Calculations on AgTa2 (space group No. 2) with HSE12s yield a calculated band gap of 0.00 eV. With GGA-PBEsol, we obtain for Ga3AlCu2Pt8La2 (space group No. 6) a formation energy of -0.74 eV/atom. Calculations on cesium incorporated on the francium sublattice (Cs(Fr)) in Fr2HCl (space group No. 166) (1 in 14) with HSE yield a calculated widest gap near the Fermi level of 3.832 eV and a calculated gap between filled and empty levels of 3.832 eV. Calculations on the (100) facet of Zn2Rh2Y (space group No. 127) (18.0 Å film) with rev-vdW-DF2 yield a work function of 4.57 eV. With r2SCAN+SOC, we obtain for the (010) facet of RuB (space group No. 71) (7.4 Å film) a density of states within about 0.2 eV of the Fermi level of 0.563 states/eV per atom. With GGA-PBEsol, we obtain for Ni2VTa5 (space group No. 115) a volume of 15.4 Å³/atom. With HSE, we obtain for the (11-20) facet of ZnBaSi (space group No. 194) (8.6 Å film) a calculated band gap of 0.43 eV. With HSE, we obtain for the (100) facet of Sb4SeTe5 (space group No. 44) (6.5 Å film) a density of states within about 0.2 eV of the Fermi level of 0.341 states/eV per atom. With GGA-PBEsol, we obtain for Ca4Ir4RuAu3 (space group P2/m) a bulk modulus of 143 GPa. Calculations on a neutral titanium vacancy (V(Ti)) in CoTi2 (space group No. 140) (24-atom cell, Co-rich) with LDA (remark: doubtful: it includes the strain energy of another functional's geometry) yield a formation energy of 2.49 eV. Calculations on Ag substituting for Zn in chalcopyrite ZnSnAs2 (space group I-42d) (1 in 8) with r²SCAN yield a substitution energy of 1.42 eV. With HSE12s, we obtain for HfCo2Si2 (space group No. 139) a density of states within about 0.4 eV of the Fermi level of 0.274 states/eV per atom. Calculations on MoNbTaP3 (space group No. 38) with r²SCAN yield a lattice constant a of 3.269 Å, a lattice constant b of 3.289 Å and a lattice constant c of 17.18 Å. With optPBE-vdW, we obtain for Fe2Pd7 (space group Fmmm) a density of states within about 0.2 eV of the Fermi level of 0.825 states/eV per atom, a spin polarisation near the Fermi level of -58.24 % and a largest spin moment on one atom of 3.201 μB. Calculations on BeRbI3 (space group No. 12) with GGA-PBEsol yield a volume of 37.7 Å³/atom. With LDA, we obtain for the (100) facet of AlIn2PAs2 (space group No. 119) (8.3 Å film) (remark: doubtful: it includes the strain energy of another functional's geometry) a surface energy of 0.76 J/m2. Calculations on AlCuCoIr (space group No. 216) with GGA-PBEsol yield an elastic constant C12 of 194.6 GPa, an elastic constant C44 of 144.3 GPa, a largest spin moment on one atom of 0.879 μB and a Poisson's ratio (Hill average) of 0.337. Calculations on PdBi2 (space group No. 225) with HSE yield a density of states within about 0.4 eV of the Fermi level of 0.329 states/eV per atom. With mTASK, we obtain for lanthanum incorporated on the barium sublattice (La(Ba)) (14-fold site) in Bi3Ba5 (space group No. 193) (1 in 20) a density of states within about 0.4 eV of the Fermi level of 0.282 states/eV per atom. Calculations on the (100) facet of MnPdLaGe2 (space group No. 119) (6.4 Å film) with r²SCAN (remark: doubtful: it includes the strain energy of another functional's geometry) yield a surface energy of 1.48 J/m2. With r²SCAN, we obtain for the (110) facet of MoZr2Mg (space group No. 123) (4.8 Å film) a surface energy of 1.62 J/m2. With HSE, we obtain for gallium incorporated on the molybdenum sublattice (Ga(Mo)) in scheelite-type MoCaO4 (space group No. 88) (1 in 4) (remark: doubtful: it includes the strain energy of another functional's geometry) a substitution energy of 8.31 eV. With LDA, we obtain for the (100) facet of Zn2BaSi2 (space group No. 139) (8.9 Å film) a density of states within about 0.2 eV of the Fermi level of 0.265 states/eV per atom. Calculations on the (100) facet of In6P5As (space group No. 5) (18.8 Å film) with r2SCAN+D3(BJ)-ATM yield a surface energy of 0.83 J/m2. With r2SCAN+SOC, we obtain for a neutral hafnium-on-niobium antisite defect (Hf(Nb)) in NbHf4N4 (space group No. 87) (36-atom cell, from the pure elements) (remark: doubtful: it includes the strain energy of another functional's geometry) a formation energy of -0.42 eV. With HSEsol, we obtain for ZnCa2SrN (space group No. 47) a density of states within about 0.4 eV of the Fermi level of 0.530 states/eV per atom. Calculations on the (010) facet of BiPd2Ca2 (space group No. 15) (11.3 Å film) with GGA-PBEsol yield a work function of 3.58 eV. Calculations on a sheet of UO2F2 (space group R-3m) (1 layer) with TASK yield an ionization energy of 9.30 eV. Calculations on the (010) facet of CaCs2ClI3 (space group No. 71) (15.1 Å film) with r2SCAN+D3(BJ) yield a calculated smallest direct gap of 4.385 eV. With MS0, we obtain for the (001) facet of Zr2HfCN2 (space group No. 139) (13.8 Å film) (remark: doubtful: it includes the strain energy of another functional's geometry) a surface energy of 1.15 J/m2. Calculations on a substitutional zinc atom (Zn(Ni)) in hcp Ni (space group No. 194) (1 in 36) with r2SCAN+rVV10 (remark: doubtful: it includes the strain energy of another functional's geometry) yield a substitution energy of -0.42 eV. With r²SCAN, we obtain for Ni5SrP2 (space group No. 71) a density of states within about 0.2 eV of the Fermi level of 0.678 states/eV per atom.